DFT results

| Formula | System | Method | Remark | log10 of the rate constant from the adsorbed state in s⁻¹ at 250 °C |
|---|---|---|---|---|
| non-crystalline HfO2 with 6.7 surface OH groups per square nanometer | reaction O-H* + Y(MeCp)3 → O-Y(MeCp)2* + MeCpH (Y(MeCp)3 = tris(methylcyclopentadienyl)yttrium) at a full inhibitor layer of aniline (bound by aniline + OH* → C6H6N* + H2O; 4.2 per nm²), less one molecule per cell,, 1.19 nm² cell, gas at 10 Pa | transition-state theory on HSE06-D3(BJ)//r2SCAN+rVV10 | not checked against measurements; a surface atom is drawn up, over an unknown barrier; an unconfirmed saddle; one patch of a glass that a learned potential made; with estimated vibrations | -12.9 |
| bare W(110) | reaction [C6H5S]* + HfCl4 → Cl* + [C6H5S]HfCl3* at a full inhibitor layer of benzenethiol (bound by PhSH → C6H5S* + ½ H2; 2.0 per nm²), less one molecule per cell,, 1.48 nm² cell, gas at 10 Pa | transition-state theory on rev-vdW-DF2//r2SCAN+rVV10 | not checked against measurements; a higher saddle may lie on the way; with estimated vibrations | 4.9 |
| non-crystalline SiO2 with 4.1 surface OH groups per square nanometer | reaction Mo(MeCp)(CO)2(NO) → Mo(MeCp)(CO)(NO)* + CO (Mo(MeCp)(CO)2(NO) = dicarbonyl(methylcyclopentadienyl)(nitrosyl)molybdenum) at a full inhibitor layer of bis(dimethylamino)dimethylsilane (bound by SiMe2(NMe2)2 + H* → SiC4H12N* + C2H7N; 2.1 per nm²), less one molecule per cell,, 1.45 nm² cell, gas at 10 Pa | transition-state theory on rev-vdW-DF2//r2SCAN+rVV10 | not checked against measurements; one patch of a glass that a learned potential made; the reference layer relaxed to a lower form; the slab has a lower form; with estimated vibrations | -8.1 |